Computed values

MgCu4Sn (space group F-43m) / DFT-r2SCAN / volume per atom 14.2 Å^3/atom